Compound & Space group & System & Theory & Magnetic moment [μB/atom] & experiment \\
\hline
orthorhombic V$_{2}$FeB$_{2}$ (vanadium iron boride) & No. 26 & - & GGA-PBE & 0.00 & - \\
tetragonal AgTiCo6C2 & P4/mmm, No. 123 & lattice fixed to that of MgTiCo6C2 & r2SCAN meta-GGA & 0.55 & - \\
cubic NbCo intermetallic & No. 221 & - & SCAN & 0.94 & - \\
monoclinic Mo$_{3}$FeN$_{4}$ (molybdenum iron nitride) & No. 10 & +3% [010] uniaxial strain, lateral dimensions fixed & GGA-PBE & 0.33 & - \\
Fe5Ni3 & Im-3m & - & SCAN & 2.15 & Fe0.625Ni0.375 (alloy): saturation moment per atom = 1.914 μB (2 K, mean moment, mainly fcc) \\
cubic W$_{7}$Co intermetallic & No. 229 & - & GGA-PBE & 0.22 & - \\
Mn3O4 & Fdd2 & -2.4% uniaxial strain along [001], other dimensions held & optB88-vdW & 0.00 & unstrained Mn3O4 (I41/amd): saturation moment per atom = 0.267 μB (in a field of 10 kOe) \\
triclinic Sr$_{2}$IrCoO$_{6}$ (strontium iridium cobalt oxide) & No. 2 & - & PBE+U & 0.00 & - \\
hexagonal Co$_{6}$PtNi intermetallic & No. 187 & uniaxially strained by -1% along [11$\bar{2}$0] & GGA-PBEsol & 1.35 & - \\
hexagonal VMoS$_{2}$Se$_{2}$ & No. 187 & under 4.5 GPa & r2SCAN+rVV10 & 0.16 & - \\
rhombohedral SnZnTiTe$_{4}$ (tin zinc titanium telluride) & No. 160 & - & rVV10 & 0.04 & - \\
monoclinic ZnMnSeTe & No. 6 & - & GGA-PBEsol & 0.00 & - \\